Calculated properties

DFT-PBE predicts that cubic Pt3Cu (Pm-3m) (at the lattice parameters of Au3Cu) (remark: doubtful) has an electronic density of states near the Fermi level (within about 0.2 eV) of 1.081 states/eV per atom.
DFT (LDA) predicts that hexagonal NbVN2 (P-6m2) has an electronic density of states near the Fermi level (within about 0.2 eV) of 0.171 states/eV per atom and an avg. Fermi velocity vF of 2.526 10⁵ m/s.
DFT-PBE gives L12 Ni3Si (uniaxial strain ε = +1.6% along [111]) (remark: doubtful) an electronic density of states near the Fermi level (within about 0.2 eV) of 0.482 states/eV per atom.
WC gives WGeSi (P4/nmm) an electronic density of states near the Fermi level (within about 0.2 eV) of 0.169 states/eV per atom.